Task: estimate the B2GP-PLYP-D3(BJ)//ωB97X-D3(BJ) result for gaseous Mo(cod) (name: (1,5-cyclooctadiene)molybdenum) (remark: the singlet is spin-contaminated, so the true gap is probably about twice this).
Answer: electronic energy difference (singlet minus triplet) 0.22 eV

Task: estimate the r2SCAN-D4//ωB97X-D3(BJ) result for gaseous TaBr (name: tantalum monobromide) (remark: the singlet is spin-contaminated, so the true gap is probably about twice this; a ground state's spin is unsure).
Answer: electronic energy difference (singlet minus triplet) -0.02 eV

Task: estimate the B2GP-PLYP-D3(BJ)//ωB97X-D3(BJ) result for gaseous Mo(iPrCp)2 (name: bis(isopropylcyclopentadienyl)molybdenum) (remark: the singlet is spin-contaminated, so the true gap is probably about twice this).
Answer: electronic energy difference (singlet minus triplet) 0.25 eV

Task: estimate the ωB97M-V//ωB97X-D3(BJ) result for gaseous Ta(SH)2⁻ (triplet, anion of: bis(sulfanyl)tantalum) (remark: the singlet is spin-contaminated, so the true gap is probably about twice this; a ground state's spin is unsure).
Answer: electronic energy difference (singlet minus triplet) 0.30 eV

Task: estimate the r2SCAN-D4//ωB97X-D3(BJ) result for gaseous Bi(SH) (name: (sulfanyl)bismuth) (remark: the singlet is spin-contaminated, so the true gap is probably about twice this).
Answer: electronic energy difference (singlet minus triplet) 0.24 eV

Q: What does ωB97M-V//ωB97X-D3(BJ) give for gaseous ScBr (name: scandium monobromide) (remark: the singlet is spin-contaminated, so the true gap may differ much; a ground state's spin is unsure)?
A: The electronic energy difference (singlet minus triplet) is -0.06 eV.

Q: What does B2GP-PLYP-D3(BJ)//ωB97X-D3(BJ) give for gaseous CrO2Cl⁻ (triplet, anion of: chlorodioxochromium) (remark: the singlet is spin-contaminated, so the true gap is probably about twice this)?
A: The electronic energy difference (singlet minus triplet) is 0.30 eV.

Q: What does ωB97M-V//ωB97X-D3(BJ) give for gaseous PdO(OH)⁺ (triplet, cation of: hydroxooxopalladium) (remark: the singlet is spin-contaminated, so the true gap may differ much; spin-contaminated)?
A: The electronic energy difference (singlet minus triplet) is 0.24 eV.